LDA predicts that a neutral native strontium interstitial (Srᵢ) in rhombohedral Sr₄N₂BrI [R3̄m] (32-atom cell) has a total magnetic moment per cell of 0.000 μB and a maximum local spin moment of 0.000 μB.
GAM predicts that the monoclinic Ni₄ZnAl(100) surface [C2/m] (11.5 Å film) has a WF of 4.3 eV.
HSE06 gives lithium at the sodium position (LiNa) in double perovskite NaLa₂RuO₆ (1 in 4) (remark: not the ground state) a substitutional energy of -0.5 eV.
PBEsol gives trigonal Ru₅Ir₃AgCu [P3m1] a formation energy of 0.2 eV/atom.
rVV10 gives monoclinic SbSeO [C2] a V/N of 22 A^3/atom.
rVV10 gives InPbClI2 [Cmcm] a V/N of 38 A^3/atom.
HSE06 predicts that rhombohedral Nb₂Ti₃C₅ [R3̄m] has a N(E) within ~0.4 eV of EF of 0.235 states/eV per atom.
HSE06 gives the rhombohedral Rh₄Cu(101̄1) surface [R3̄m] (9.2 Å film) a calculated band gap of 0.0 eV.
HSE06 predicts that tetragonal Fe₃Ni₄Al [I4/mmm] has a N(E) within ~0.4 eV of EF of 0.423 states/eV per atom, a spin polarization near the Fermi level of -44.55 % and a maximum local spin moment of 3.225 μB.
r²SCAN gives Si substituting for Ge in FeAl6Ge2 [P31m] (1 in 12) (remark: doubtful: the cells may differ in a second way, such as a distortion that only some of them made, so their differences needn't come from the stated change) a N(E) within ~0.4 eV of EF of 0.260 states/eV per atom.
HSE06 gives Co6NiAgCu4 [Cm] a V/N of 13 A^3/atom.
r²SCAN gives the orthorhombic GaAsO₄(110) surface [C222₁] (15.0 Å film) a CBM depth below vacuum of 4.9 eV.
rMS-RPBEl gives monoclinic Mg₉AlPd₄Cu₂ [Cm] (middle pair) a N(E) within ~0.4 eV of EF of 0.334 states/eV per atom.
HSE06+D3 predicts that a nanosheet of monoclinic Zr₂Sn₃Se₁₀ [C2/m] (1 layer) has a cleavage energy of 0.2 J/m².
r²SCAN predicts that the tetragonal Cu₂Al(001) surface [I4₁/amd] (16.7 Å film) has a WF of 4.6 eV.
LDA gives Se substituting for Br (site 1 of 3) in K2CuBr3 [Pnma] (1 in 24) (remark: doubtful: it includes the strain energy of another functional's geometry) a substitutional energy of 2.7 eV.
r2SCAN+rVV10 gives nickel at the iridium position (NiIr) in cubic CsBaIrH₆ [F4̄3m] (1 in 8) a total magnetic moment per cell of 1 μB and a maximum local spin moment of 0.391 μB.
rev-vdW-DF2 gives the tetragonal BaGaAlTe₄(100) surface [P4/nbm] (16.8 Å film) a CBM depth below vacuum of 4.3 eV.
HSE06+D3(BJ) predicts that phosphorus at the selenium position (PSe) (site 7 of 8) in trigonal HfZr₂TiSe₈ [P3m1] (1 in 32) has a calculated largest eigenvalue gap in the neighborhood of the Fermi level of 0.492 eV and a calculated gap between the highest occupied and lowest unoccupied levels of 0.000 eV.
MACE-MPA-0 (machine-learned potential) gives rhombohedral Zr₆RuIn [R3̄] a formation energy of -0.2 eV/atom.
r2SCAN+rVV10 predicts that aluminum at the ruthenium position (AlRu) in rhombohedral Ba₂LaRuO₆ [R3̄] (1 in 4) (remark: not the ground state) has a calculated largest eigenvalue gap in the neighborhood of the Fermi level of 0.634 eV and a calculated gap between the highest occupied and lowest unoccupied levels of 0.000 eV.
optB88-vdW predicts that a neutral tellurium vacancy defect (VTe) (next to 2 Ti and 1 Zr) in monoclinic ZrTiTe₄ [P2/m] (24-atom cell, from the pure elements) (remark: doubtful: it includes the strain energy of another functional's geometry) has an energy of formation of 2.0 eV.
As measured, Bi2O2Se (I4/mmm) has an ionisation energy of 5.1 eV (n-type, valence band level). r2SCAN+D4 predicts that the monoclinic Bi₂O₂Se(100) surface [C2/c] (8.3 Å film) has an IP of 4.7 eV.
SevenNet-0 (machine-learned potential) gives Sr2MgZn [R3m] a compression modulus of 24 GPa.